Simulation summary

PET-OMAD-S (machine-learned potential) predicts that ScS (P-6m2) has a stiffness matrix element C44 of 70.59 GPa, an isotropic Poisson ratio (VRH) of 0.222, an aggregate compressional wave velocity V<sub>P</sub> of 7.122 km/s, a shear sound speed (polycrystalline) of 4.258 km/s and a Debye temperature derived from elastic moduli of 541.5 K.

PET-OMat-S (machine-learned potential) predicts that CrP<sub>2</sub> (#194) has a stiffness matrix element C44 of 108.5 GPa, an isotropic Poisson ratio (VRH) of 0.267, an aggregate compressional wave velocity V<sub>P</sub> of 7.110 km/s, a shear sound speed (polycrystalline) of 4.010 km/s and a Debye temperature derived from elastic moduli of 545.1 K.

MACE-MPA-0 (machine-learned potential) gives CoNiRu<sub>4</sub> (#123) a stiffness matrix element C44 of 167.7 GPa, an isotropic Poisson ratio (VRH) of 0.260, an aggregate compressional wave velocity V<sub>P</sub> of 6.322 km/s, a shear sound speed (polycrystalline) of 3.602 km/s and a Debye temperature derived from elastic moduli of 505.7 K.

DFT (r2SCAN) gives Co<sub>3</sub>CuAl<sub>2</sub> (#99) (remark: doubtful) a stiffness matrix element C44 of 137.2 GPa, an isotropic Poisson ratio (VRH) of 0.263, an aggregate compressional wave velocity V<sub>P</sub> of 5.735 km/s, a shear sound speed (polycrystalline) of 3.253 km/s and a Debye temperature derived from elastic moduli of 475.0 K.

PET-OMAD-S (machine-learned potential) predicts that TaWMoC<sub>3</sub> (#146) has a stiffness matrix element C44 of 197.8 GPa, an isotropic Poisson ratio (VRH) of 0.237, an aggregate compressional wave velocity V<sub>P</sub> of 6.772 km/s, a shear sound speed (polycrystalline) of 3.975 km/s and a Debye temperature derived from elastic moduli of 597.8 K.

SevenNet-l3i5 (machine-learned potential) gives WPt2Ni (I4/mmm) a stiffness matrix element C44 of 117.6 GPa, an isotropic Poisson ratio (VRH) of 0.353, an aggregate compressional wave velocity V<sub>P</sub> of 4.616 km/s, a shear sound speed (polycrystalline) of 2.198 km/s and a Debye temperature derived from elastic moduli of 301.4 K.

MACE-MPA-0 (machine-learned potential) gives Au3AgCu2 (P4/mmm) a stiffness matrix element C44 of 52.24 GPa, an isotropic Poisson ratio (VRH) of 0.384, an aggregate compressional wave velocity V<sub>P</sub> of 3.356 km/s, a shear sound speed (polycrystalline) of 1.456 km/s and a Debye temperature derived from elastic moduli of 194.0 K.

PET-MAD-S 1.6 (machine-learned potential) predicts that SnCdS<sub>2</sub> (#164) has a stiffness matrix element C44 of 24.58 GPa, an isotropic Poisson ratio (VRH) of 0.325, an aggregate compressional wave velocity V<sub>P</sub> of 4.236 km/s, a shear sound speed (polycrystalline) of 2.156 km/s and a Debye temperature derived from elastic moduli of 254.3 K.

PET-OMAD-S (machine-learned potential) gives In<sub>3</sub>Al<sub>2</sub>N<sub>2</sub>P<sub>3</sub> (#160) a stiffness matrix element C44 of 30.41 GPa, an isotropic Poisson ratio (VRH) of 0.315, a theoretical Vickers hardness (H<sub>v</sub>, empirical model) of 5.674 GPa, an aggregate compressional wave velocity V<sub>P</sub> of 5.558 km/s, a shear sound speed (polycrystalline) of 2.887 km/s and a Debye temperature derived from elastic moduli of 359.7 K.

PET-OMAD-S (machine-learned potential) predicts that WV<sub>2</sub>B<sub>6</sub> (#191) has a stiffness matrix element C44 of 195.2 GPa, an isotropic Poisson ratio (VRH) of 0.232, an aggregate compressional wave velocity V<sub>P</sub> of 7.951 km/s, a shear sound speed (polycrystalline) of 4.696 km/s and a Debye temperature derived from elastic moduli of 773.4 K.

SevenNet-0 (machine-learned potential) gives LaIr<sub>2</sub>B<sub>2</sub>N (#139) a stiffness matrix element C44 of 41.89 GPa, an isotropic Poisson ratio (VRH) of 0.409, an aggregate compressional wave velocity V<sub>P</sub> of 5.122 km/s, a shear sound speed (polycrystalline) of 2.010 km/s and a Debye temperature derived from elastic moduli of 287.4 K.

DFT (PBEsol) gives LiTaIrGa (F-43m) a stiffness matrix element C44 of 139.2 GPa, an isotropic Poisson ratio (VRH) of 0.295, an aggregate compressional wave velocity V<sub>P</sub> of 4.900 km/s, a shear sound speed (polycrystalline) of 2.641 km/s and a Debye temperature derived from elastic moduli of 363.2 K.